crystal & space group & theory & average volume per atom [Å³ per atom] \\
\hline
ZnCd3Se4 & #121 & PBE+D3(BJ) & 23.4 \\
Fe2Ni & P-3m1 & EAM (force field) & 11.6 \\
Ti4SiPd & #187 & PET-MAD-S 1.6 (machine-learned potential) & 15.6 \\
MoSeTe & #186 & rev-vdW-DF2 & 22.9 \\